Crystal  Symmetry  System  Functional  Remark  Result
reaction intermediate for Ge–O bond cleavage by OH⁻ in the GeO<sub>2</sub> cluster model Ge(OH)<sub>3</sub>-OGe(OH)<sub>3</sub> in aqueous solution  -  6 further explicit waters, etchant at 1 mol/L, associative path; at this point: adduct  ωB97M-V/SMD//B3LYP-D4  -  Ge-O Wiberg bond order (bond to the leaving group) 0.62; intrinsic atomic orbital (IAO) charge on the Ge center 1.70 e; IAO atomic charge on the departing O atom -0.94 e
Al2O3  R-3c  cleavage on the (10-14) plane, corundum-type structure, a cut that shares one atomic plane's atoms between the two sides, with O outermost on both sides  DFT (r2SCAN)  this cut was chosen for its relaxed work, and a flat one may break fewer bonds  normal traction T<sub>n</sub> at rigid opening δ = 0.15 Å 28.7 GPa; normal traction T<sub>n</sub> at rigid opening δ = 0.3 Å 42.0 GPa; normal traction T<sub>n</sub> at rigid opening δ = 0.45 Å 46.2 GPa; normal traction T<sub>n</sub> at rigid opening δ = 0.49 Å 46.4 GPa; normal traction T<sub>n</sub> at rigid opening δ = 0.6 Å 45.4 GPa; normal traction T<sub>n</sub> at rigid opening δ = 0.8 Å 40.7 GPa
Si(100)-(2×1), with one H on each dimer atom  -  band of the antisymmetric deformation of CH3 bonded to C (mixed with the scissor of CH2 bonded to C and N; 15 modes per cell) at the reacting site after the step Si-H* + Hf(NEt2)4 → Si-Hf(NEt2)3* + HNEt2, 1.2 nm² cell  r2SCAN+rVV10  the product may have lower forms  portion of the band attributable to the stated motion 68 %
reaction Ni(CH2CHCH2)(Cp)* + H* → Ni(CH2CHCH2)* + CpH* on Al-terminated Ni2Al3(10-11)  -  -  rev-vdW-DF2  this method missed its lab check; the path may rise further; only an estimate, as no saddle converged  barrier height from the separately adsorbed reactants 0.39 eV
solid Fe(C13H21)(P5) (C13H21 has SMILES CC(C)(C)c1cc[c-](C(C)(C)C)c1)  -  molecular crystal, space group Pca21, 4 formula units per primitive cell, an ordered model of a disordered crystal  r2SCAN-D4//rev-vdW-DF2  the same calculation in rev-vdW-DF2 missed its lab check on differences between like compounds  electronic energy change on sublimation (no vibrational terms) 108.1 kJ mol⁻¹; subl. enthalpy (298 K, ΔE<sub>static</sub> − 2RT approximation) 103.2 kJ mol⁻¹; change in D4 dispersion energy on sublimation (static, gas minus crystal) 79.0 kJ mol⁻¹
a shorted capacitor of polar (Pca21) Hf0.5Zr0.5O2 (111) between Ru(0001) electrodes  -  6 cation planes thick, ordered alloy, hcp Ru strained to fit the film, abrupt single-domain model, polarization counted from cubic fluorite, with Al in place of the metal of the electrode's first plane at its top interface, polarized toward the top interface  LDA on r2SCAN+rVV10 geometries  not checked against measurements  normal component of the electric field within the film (negative if directed against the polarisation) -2.3 MV/cm
β-phase Si<sub>3</sub>N<sub>4</sub>(0001) at coverages of 6.0 NH<sub>2</sub> nm⁻² and 6.0 NH nm⁻²  -  reaction N-H* + Si2H6 → N-SiH2(SiH3)* + H2 (first ligand exchange), 1.50 nm² cell  HSE06-D3(BJ)//r2SCAN+rVV10  -  slab LUMO energy relative to vacuum after the reaction step (any gaseous product removed) -0.85 eV
HCOOH adsorbed on a Ru(10-15) slab already carrying 1.2 chd per nm²  -  1.69 nm² cell, chd: 1,3-cyclohexadiene  r2SCAN+rVV10//rev-vdW-DF2  the same calculation in rev-vdW-DF2 missed its lab check on clean surfaces  surface binding energy of the adsorbate, E<sub>b</sub> (negative if bound) -1.36 eV
Co(CO)<sub>3</sub>(NO) adsorbed on the H-precovered (4.4 nm⁻²), Al/Co-terminated CoAl(110) surface  -  0.91 nm² cell  optB88-vdW//rev-vdW-DF2  the same calculation in rev-vdW-DF2 missed its lab check on clean surfaces; an adsorbed state may be short-lived  shift in adsorption energy vs. the clean surface (positive if weaker) -0.04 eV
2×1-reconstructed Ge(001), otherwise H-terminated  -  reaction SiH2Cl2(g) → SiH2Cl* + Cl* (dissociative adsorption; SiH2Cl goes to the Ge atom and Cl to the B atom) at the two atoms of one dimer (bare Ge and bare B), 2.56 nm² cell  RPBE//r2SCAN+rVV10  r2SCAN+rVV10 missed its lab check on barriers; its electronic state is in doubt  reverse reaction barrier 1.31 eV
adsorbed MoBr<sub>4</sub> on Si-terminated Mo<sub>3</sub>Si(110) carrying 14.8 pre-adsorbed H per nm²  -  1.35 nm² cell  optB88-vdW//rev-vdW-DF2  the same calculation in rev-vdW-DF2 missed its lab check on clean surfaces; the layer rearranges into a higher form than its reference, and a lower one may exist; an adsorbed state may be short-lived  surface binding energy of the adsorbate, E<sub>b</sub> (negative if bound) -2.86 eV
TiO<sub>2</sub>(001) (anatase, hydroxylated, terminal OH at 4.7 nm⁻²)  -  Cl atom (in ClH2Si; bonded to Si) of the adsorbed product of the step O-H* + SiH2Cl2 → O-SiH2Cl* + HCl, coverage 0.78 per nm²  r2SCAN ΔSCF on r2SCAN+rVV10 geometries  not checked against measurements; the real surface's full reconstruction is left out; the product may have lower forms  Cl 2p3/2 core-level shift (CLS) from the line of Cl bound to Si in gas-phase SiH<sub>2</sub>Cl<sub>2</sub> -1.35 eV; initial-state term of ΔE<sub>B</sub>(Cl 2p3/2) relative to Cl attached to Si in SiH<sub>2</sub>Cl<sub>2</sub> gas -0.26 eV; final-state relaxation contribution to the Cl 2p3/2 chemical shift from chlorine bonded to silicon in the free SiH<sub>2</sub>Cl<sub>2</sub> molecule -1.09 eV
am-InGaZnO<sub>4</sub>  -  Zn atom (bonded to 4 O; 3.66 Å from the defect) at an O vacancy with one H 4.0 Å away (charge -1; as H on metal; the missing O was bonded to 1 In, 1 Ga and 1 Zn; the metals nearest to the vacant site are Ga at 1.4 Å, In at 1.7 Å, Zn at 2.2 Å, Zn at 3.3 Å and In at 3.5 Å)  DFT (r2SCAN)  not checked against measurements; a learned potential made the glass; metals trap two of the electrons, and in HSE06 such forms are almost never as stable as charge +1; without the cell's charged background, about 0.2 eV higher per unit of positive charge; with the core hole its sign may differ  initial-state Zn 1s core-level shift (CLS) from the mean Zn binding energy in the defect-free film 0.40 eV; initial-state Zn 1s core-level binding energy shift relative to the same atom in the defect-free structure 0.13 eV
tantalum nitride (Ta<sub>4</sub>N<sub>3</sub>)  I4/mmm, no. 139  Ag interstitial migration, vacancy-ordered rock-salt structure  optB86b-vdW on r2SCAN geometries  not checked against measurements  activation energy for migration within the (001) plane 4.20 eV; upper bound on the migration barrier for three-dimensional diffusion 4.84 eV; formation energy of the highest transition state for Ag migration, referenced to bulk Ag 10.63 eV
baddeleyite-type HfO<sub>2</sub>  -  Sn-for-Hf substitution neighboring a C-for-O substitution (Sn<sub>Hf</sub>–C<sub>O</sub>), in its lowest form at each charge  DFT (r2SCAN)  not checked against measurements  relaxation volume in charge state +2 with the Fermi level at the valence band maximum 6.2 Å^3; relaxation volume in charge state +2 with the Fermi level at the conduction band minimum 8.0 Å^3; dE_f/dε_∥ ((001) biaxial strain, tension positive, charge state +2, E<sub>F</sub> = E<sub>VBM</sub>) -77 meV/%; formation energy change per unit tensile strain under [100] uniaxial stress, q = +2, E<sub>F</sub> at the valence band maximum 113 meV/%
alpha-quartz SiO<sub>2</sub>  P3<sub>2</sub>21, no. 154  Re-for-Si substitution (Re<sub>Si</sub>), charge +1, spin 1, about C2 symmetry, nucleus: O with 1 Si at 1.66 Å and 1 Re at 1.82 Å, 1.82 Å from the atom with the most spin, mean of 2 alike  PBEsol on HSE06 geometries  -  ¹⁷O hyperfine coupling (A<sub>xx</sub> + A<sub>yy</sub> + A<sub>zz</sub>)/3 -1.81 MHz; anisotropic ¹⁷O hyperfine coupling constant b (A∥ = a + 2b) 5.20 MHz; ¹⁷O quadrupole coupling constant -4.47 MHz; net unpaired spin inside the atomic Voronoi polyhedron 0.142 electrons
oxygen vacancy in amorphous gallium–zinc oxide (Ga:Zn atomic ratio 1:5)  -  Fermi level at the conduction band minimum, against ½O2  DFT (r2SCAN)  a learned potential made the glass; not checked against measurements  standard deviation across samples of the minimum formation energy over all sites, charge +2 0.32 eV
hexagonal GaN  -  Au interstitial (Au<sub>i</sub>), charge +2, spin 1/2, about Cs symmetry  hybrid DFT (HSE06)  -  total spin population on the Au atoms 0.10 electrons; total spin population on the Ga atoms -0.01 electrons; total spin population on the N atoms 0.91 electrons
interstitially incorporated Ge in amorphous ZrO<sub>2</sub>  -  mean over cells' lowest sites  HSE06 on r2SCAN geometries  not checked against measurements; a learned potential made the glass  (2+/4+) charge transition level above the VBM 3.07 eV
interstitially incorporated Sb in amorphous TaB<sub>2</sub>  -  relaxed from the largest voids, mean over sites  DFT (r2SCAN)  a learned potential made the glass  Bader partial charge of antimony at rest, not at the saddle point -0.06 e; QTAIM atomic volume of Sb at the equilibrium position 19.5 Å^3; magnetic moment of Sb at rest (not at a saddle point) 0 μB; shortest interatomic distance from Sb after relaxation 2.35 Å
m-ZrO<sub>2</sub>  -  Fe interstitial migration, path: the lowest for long-range travel within one plane, charge 0  DFT (r2SCAN)  the supercell may bias an open shell's anisotropy; not checked against measurements  lowest principal component of the activation elastic dipole tensor, transition state minus the orientation average of the ground state (positive if the crystal expands) -2.4 eV; ΔP<sub>2</sub> (ΔP<sub>1</sub> ≤ ΔP<sub>2</sub> ≤ ΔP<sub>3</sub>), principal values of the saddle-point elastic dipole minus the orientation-averaged ground-state dipole, positive = expansive 12.7 eV; largest eigenvalue of ΔP<sub>ij</sub> = P<sub>ij</sub>(saddle) − ⟨P<sub>ij</sub>(ground state)⟩ averaged over orientations (positive for lattice expansion) 17.1 eV
β-Ga2O3  C2/m  Os on Ga's site, charge +2, spin 3/2, on the Ga site with 6 O at a mean 2.00 Å, about Cs symmetry, nucleus: Os with 6 O at 1.92 to 2.00 Å, part of the defect and with the most spin  hybrid DFT (HSE06)  transition-metal guests' couplings missed their lab check; the orbital term is left out, and may be large; the isotropic part lacks core polarization; in a test radical the isotropic part was over 25% off the all-electron value  ¹⁸⁹Os anisotropic hyperfine parameter b (A<sub>∥</sub> = a + 2b) 1.72 MHz
Cu diffusion along the Σ7 (321)[-111] symmetric tilt grain boundary in fcc Ir  -  -  DFT-PBEsol  the same calculation in r2SCAN missed its lab check  segregation energy relative to the most stable site in bulk Ir (negative = favourable) -0.16 eV
gas-phase oxidative addition TaHCp2 + H2O → TaH2Cp2(OH)  -  -  ωB97X-D3(BJ)  -  q(Ta) (Hirshfeld, reactant 1) 0.24 e; d(O–H) of the reacting bond in the second reactant 0.96 Å; MBO(O–H) for the reacting bond in the second reactant 1.00; Hirshfeld charge on O in the second reactant -0.33 e
the reaction Ni(acac)2(g) + 23 O3(g) → Ni(s) + 10 CO2(g) + 23 O2(g) + 7 H2O(g)  -  acac: acetylacetonate  optB88-vdW//rev-vdW-DF2  this method missed its lab check, putting depositions too far uphill  ΔE<sub>rxn</sub> (electronic) -78.29 eV; reaction free energy ΔG(T = 200 °C, p<sub>i</sub> = 1 bar for each gas) -89.03 eV; reaction free energy ΔG(T = 300 °C, p<sub>i</sub> = 1 bar for each gas) -91.32 eV; reaction free energy ΔG(T = 400 °C, p<sub>i</sub> = 1 bar for each gas) -93.56 eV
ordered In<sub>0.25</sub>Al<sub>0.75</sub>P  P-43m, no. 215  Au-for-Al substitution (Au<sub>Al</sub>), an ordered alloy  DFT (r2SCAN)  -  nearest-neighbor Au-P distance (charge state +2) 2.41 Å; off-centre displacement of the Au atom at charge +2 0.06 Å; nearest-neighbor Au-P distance (charge state +1) 2.42 Å; off-centre displacement of the Au atom at charge +1 0.07 Å; nearest-neighbor Au-P distance (charge state -1) 2.45 Å; off-centre displacement of the Au atom at charge -1 0.00 Å
reaction RuF* → Ru* + F* on Ru/Si-terminated CsCl-type RuSi(110) precovered with 14.4 Ru per nm²  -  0.97 nm² cell  rev-vdW-DF2  this method missed its lab check on clean surfaces' barriers; the surface itself rearranges; the program warned about an electronic state  intrinsic activation energy of the surface step, from the adsorbed reactant 0.72 eV; reverse barrier referenced to the products adsorbed separately 0.85 eV; change in apparent activation energy relative to the clean surface, both measured from the gas phase -2.03 eV
H/InN(000-1)  -  reaction InCH3(g) + H* → InH(CH3)* (insertion in a surface bond) at a surface N atom, H on three top atoms in four, 1.30 nm² cell  HSE06-D3(BJ)//r2SCAN+rVV10  not checked against measurements  E<sub>ads</sub> before reaction (negative = bound) -1.52 eV; E<sub>rxn</sub> (product vs. separated reactants) -0.83 eV
single Hf adatom at an A step (with a square microfacet) of Cu(111)  -  -  RPBE  the same calculation in r2SCAN+rVV10 missed its lab check on barriers; the adatom is metastable, as it's lower once it enters or rearranges the surface  diffusion barrier for hops on the terrace above the step 0.059 eV; activation energy for adatom hopping along the foot of the step 0.259 eV; step-edge crossing barrier for a downward hop, referenced to the adatom at the upper edge 0.980 eV; ES barrier for descent by hopping, E<sub>saddle</sub>(step) − E<sub>saddle</sub>(terrace) 1.013 eV; E<sub>ex</sub> for descent of the step (from the upper edge) 0.000 eV; ΔE<sub>ES</sub> for the exchange mechanism, E<sub>TS</sub>(descent) − E<sub>TS</sub>(terrace) 0.034 eV
SiO<sub>2</sub> on (110)-oriented Si  -  Si atom (bonded to 4 Si at 2.37 to 2.54 Å; 1.4 Å from the defect's centre; 0.3 Å into the Si from the interface) at an O vacancy (charge 0; 0.9 Å into the amorphous SiO2 from the interface) in a stack  HSE06 ΔSCF  atoms' shifts narrowly missed their lab check; one small model of the interface; the frozen core made Si's shifts 12% too large in test molecules  Si 2p XPS chemical shift from the mean binding energy inside the defect-free silicon 0.39 eV
a-Al<sub>2</sub>O<sub>3</sub> on a-InGaZn<sub>4</sub>O<sub>7</sub>  -  O vacancy with 2 N in place of 2 O beside it (charge 0; 0.7 Å into the amorphous Al2O3 from the interface; nearest its centre are N at 1.0 Å, Al at 1.3 Å and Al at 1.7 Å) in a stack  PBEsol on HSE06 geometries  atoms' shifts narrowly missed their lab check; one small model of the interface; includes a wider rearrangement of the stack; atoms move off their sites  initial-state O 1s core-electron binding energy shift (ΔCEBE) induced by the defect on one atom lying 2.8 Å from its centre, the higher in value of 2 classes at that radius 0.66 eV; defect-induced initial-state O 1s CLS of a single atom at 2.9 Å from the centre of the defect 0.14 eV; defect-induced initial-state Zn 2p CLS of a single atom at 2.9 Å from the centre of the defect -0.24 eV; defect-induced initial-state Al 2p CLS of a single atom at 3.0 Å from the centre of the defect -0.01 eV; defect-induced initial-state Al 2p CLS of a single atom at 3.3 Å from the centre of the defect -0.04 eV; defect-induced O 1s BE shift without final-state effects (one atom 3.4 Å from the defect center, lower signed value of the 2 site types there) -0.67 eV
gaseous Si(SiCl3)  -  name: (trichlorosilyl)silicon  G0W0@ωB97X-D3(BJ)//ωB97X-D3(BJ)  not checked against measurements  binding energy of occupied level 1, counted from the highest, with levels of like energy grouped 7.9 eV; binding energy of occupied level 2, counted from the highest, with levels of like energy grouped 9.4 eV; binding energy of occupied level 3, counted from the highest, with levels of like energy grouped 9.7 eV; binding energy of occupied level 4, counted from the highest, with levels of like energy grouped 11.9 eV; binding energy of occupied level 5, counted from the highest, with levels of like energy grouped 12.1 eV; binding energy of occupied level 6, counted from the highest, with levels of like energy grouped 12.3 eV